Within DD-r2SCANH with spin-orbit coupling, monoclinic sodium metathioantimonite (space group C2/c, monoclinic) is found to have an offset of the lowest direct gap above the band gap computed with DD-r²SCANH of 0.00 eV.
MgCN2 (space group R-3m) was studied in DD-r2SCANH, where its offset of the lowest direct gap above the band gap computed with DD-r²SCANH equals 0.59 eV.
Within DD-r2SCANH with spin-orbit coupling, RbAgF2 (space group Cmcm) is found to have an offset of the lowest direct gap above the band gap computed with DD-r²SCANH of 0.28 eV.
CuNaC2 (space group P4/mmm, tetragonal) was studied in DD-r2SCANH with spin-orbit coupling, where its offset of the lowest direct gap above the band gap computed with DD-r²SCANH equals 0.14 eV.
strontium metatantalate (SrTa2O6) (space group P63/mcm, hexagonal) was studied in DD-r2SCANH with spin-orbit coupling, where its offset of the lowest direct gap above the band gap computed with DD-r²SCANH equals 0.04 eV.
ordered Hf0.5Zr0.5O2 (space group Pm, monoclinic) was studied in DD-r2SCANH with spin-orbit coupling, where its offset of the lowest direct gap above the band gap computed with DD-r²SCANH equals 0.27 eV.
Th2Y2O7 (space group R-3m, rhombohedral) was studied in DD-r2SCANH with spin-orbit coupling, where its offset of the lowest direct gap above the band gap computed with DD-r²SCANH equals 0.24 eV.
Mo2CaBaO8 (space group P-3m1, trigonal) was studied in DD-r2SCANH with spin-orbit coupling, where its offset of the lowest direct gap above the band gap computed with DD-r²SCANH equals 0.02 eV.
BiLaBa2O6 (space group Fm-3m, cubic) was studied in DD-r2SCANH with spin-orbit coupling, where its offset of the lowest direct gap above the band gap computed with DD-r²SCANH equals 0.43 eV.
Be2BCN (space group P63/mmc, hexagonal) was studied in DD-r2SCANH, where its offset of the lowest direct gap above the band gap computed with DD-r²SCANH equals 1.85 eV.
NaB2F7 (space group P1, triclinic) was studied in DD-r2SCANH, where its offset of the lowest direct gap above the band gap computed with DD-r²SCANH equals 0.01 eV.
Within DD-r2SCANH with spin-orbit coupling, SnTlCsBr6 (space group F-43m, cubic) is found to have an offset of the lowest direct gap above the band gap computed with DD-r²SCANH of 0.00 eV.
Within DD-r2SCANH with spin-orbit coupling, Rb2As3 (space group Fmmm, orthorhombic) is found to have an offset of the lowest direct gap above the band gap computed with DD-r²SCANH of 0.02 eV.
Ba2CaB2O6 (space group R-3m, rhombohedral) was studied in DD-r2SCANH with spin-orbit coupling, where its offset of the lowest direct gap above the band gap computed with DD-r²SCANH equals 0.00 eV.
Within DD-r2SCANH with spin-orbit coupling, 2H-molybdenum(IV) telluride is found to have an offset of the lowest direct gap above the band gap computed with DD-r²SCANH of 0.07 eV.
Within DD-r2SCANH with spin-orbit coupling, Tl3BrF2 (space group Cmcm, orthorhombic) is found to have an offset of the lowest direct gap above the band gap computed with DD-r²SCANH of 0.07 eV.
Within DD-r2SCANH with spin-orbit coupling, BeNaAs (space group P63/mmc, hexagonal) is found to have an offset of the lowest direct gap above the band gap computed with DD-r²SCANH of 0.28 eV.
Within DD-r2SCANH with spin-orbit coupling, BiGaB2O6 (space group R-3, rhombohedral) is found to have an offset of the lowest direct gap above the band gap computed with DD-r²SCANH of 0.23 eV.
Within DD-r2SCANH with spin-orbit coupling, InCd2LiTe4 (space group I-42m, tetragonal) is found to have an offset of the lowest direct gap above the band gap computed with DD-r²SCANH of 0.00 eV.
Cd2Mg2SeS3 (space group P-4m2, tetragonal) was studied in DD-r2SCANH with spin-orbit coupling, where its offset of the lowest direct gap above the band gap computed with DD-r²SCANH equals 0.00 eV.
Within DD-r2SCANH, vanadia (V2O5) (space group C2/m, monoclinic) is found to have an offset of the lowest direct gap above the band gap computed with DD-r²SCANH of 0.41 eV.
Within DD-r2SCANH with spin-orbit coupling, V2Cu3Li3O8 (space group Pm, monoclinic) is found to have an offset of the lowest direct gap above the band gap computed with DD-r²SCANH of 0.00 eV.
TlOBr (space group R-3m) was studied in DD-r2SCANH with spin-orbit coupling, where its offset of the lowest direct gap above the band gap computed with DD-r²SCANH equals 0.02 eV.
Within DD-r2SCANH with spin-orbit coupling, Ta2Hf4O13 (space group P-1, triclinic) is found to have an offset of the lowest direct gap above the band gap computed with DD-r²SCANH of 0.03 eV.
ScSrLiF6 (space group P21/c, monoclinic) was studied in DD-r2SCANH with spin-orbit coupling, where its offset of the lowest direct gap above the band gap computed with DD-r²SCANH equals 0.00 eV.
Within DD-r2SCANH with spin-orbit coupling, Rb3CuC4 (space group I4/mmm) is found to have an offset of the lowest direct gap above the band gap computed with DD-r²SCANH of 0.15 eV.
B2PS (space group P-3m1, trigonal) was studied in DD-r2SCANH, where its offset of the lowest direct gap above the band gap computed with DD-r²SCANH equals 1.47 eV.
Within DD-r2SCANH with spin-orbit coupling, CrLa3N5 (space group I4/mcm, tetragonal) is found to have an offset of the lowest direct gap above the band gap computed with DD-r²SCANH of 0.03 eV.
Within DD-r2SCANH, LBO (LiB3O5) (space group C2, monoclinic) is found to have an offset of the lowest direct gap above the band gap computed with DD-r²SCANH of 0.15 eV.
Within DD-r2SCANH, ScLiSi2O6 (space group P21/c, monoclinic) is found to have an offset of the lowest direct gap above the band gap computed with DD-r²SCANH of 0.15 eV.
Within DD-r2SCANH with spin-orbit coupling, (H3O)2ThBr6 (space group P321) is found to have an offset of the lowest direct gap above the band gap computed with DD-r²SCANH of 0.01 eV.
Within DD-r2SCANH with spin-orbit coupling, yttrium triiodide (YI3) (space group R-3, rhombohedral) is found to have an offset of the lowest direct gap above the band gap computed with DD-r²SCANH of 0.40 eV.